Calculated properties

* bare Ru(0001) against bare a-Al<sub>2</sub>O<sub>3</sub>, initial uptake of (1-ethyl-1,4-cyclohexadiene)(ethylbenzene)ruthenium with no inhibitor, precursor supplied at 10 Pa: transition-state theory on rev-vdW-DF2//r²SCAN+rVV10 (no better than guessing on published processes) (remark: this method missed its lab check on sticking probabilities; first steps on ideal surfaces, not a film's selectivity; one patch of a glass that a learned potential made; this approach missed its lab check on selectivity; uptake on Ru(0001) may be too high; uptake on bare Al2O3 is rough) log10 of the uptake rate on Ru(0001) over that on bare Al2O3 (350 °C) 6.5